HSE06 run on alpha-Al2O3 (R-3c, No. 167), Ca_Al–C_O complex, charge 0, spin 1/2, about C1 symmetry, nucleus: O with 4 Al at 1.85 to 1.96 Å, 2.58 Å from the atom with the most spin (remark: this charge is never the stable one) finished: isotropic ¹⁷O HFCC = -25.4 MHz, ¹⁷O anisotropic hfi parameter (A∥ − a)/2 = -7.22 MHz, ¹⁷O NQCC = 2.50 MHz, asymmetry parameter η = 0.84, net unpaired spin inside the atomic Voronoi polyhedron = 0.044 electrons, net s-electron spin within the atom's projector augmented-wave sphere = 0.003 electrons
r2SCAN on HSE06 geometries run on monoclinic ZrO2, Ta_Zr–Cl_O complex, charge +1, spin 1/2, on the O site with 3 Zr at a mean 2.09 Å, about C1 symmetry, nucleus: O with 1 Ta at 2.03 Å and 3 Zr at 2.17 to 2.30 Å, 2.03 Å from the atom with the most spin (remark: in a test radical the isotropic part was over 25% off the all-electron value) finished: isotropic ¹⁷O HFCC = -5.78 MHz, ¹⁷O anisotropic hfi parameter (A∥ − a)/2 = -8.33 MHz
r2SCAN on HSE06 geometries run on monoclinic HfO2 (P21/c, No. 14), S_O–Ca_Hf complex, charge +1, spin 1/2, on the O site with 3 Hf at a mean 2.08 Å, about C1 symmetry, nucleus: O with 1 S at 2.09 Å and 3 Hf at 2.15 to 2.20 Å, 2.09 Å from the atom with the most spin (remark: this charge is never the stable one; in a test radical the isotropic part was over 25% off the all-electron value) finished: isotropic ¹⁷O HFCC = -64.5 MHz, ¹⁷O anisotropic hfi parameter (A∥ − a)/2 = -38.5 MHz